Simulation summary

- amorphous SiO2 bearing 2.1 trimethylsiloxy groups and 2.1 OH groups per nm², etch step (*O)3Si(OSi(CH3)3) + HCl(g) → (*O)2SiCl(OSi(CH3)3) + *OH (HCl breaking the Si-O back bond), four-coordinate Si site, Si-O = 1.59/1.61/1.65/1.65 Å in the initial state, 1.65 Å bond dissociates, 1.45 nm² periodic cell: r2SCAN+rVV10 (remark: one patch of a glass that a learned potential made; one site of one small amorphous model; so low a frequency is only rough) lower bound on the imaginary frequency of the transition state 100 1/cm